Simulation summary

Ag$_{2}$CuSn [Pmm2], at 15 GPa by DFT-PBE -> density of states within about 0.2 eV of the Fermi energy 0.239 states/eV per atom